Simulation summary

Crystal & Method & Remark & Thermochemical threshold at 0 K [eV] \\
\hline
dissociative electron ionisation of isolated HfF(NH$_{3}$) (products: HfF, NH$_{3}$⁺, 2 e⁻) & PBE0-D3(BJ)//ωB97X-D3(BJ) & not checked against measurements & 10.97 \\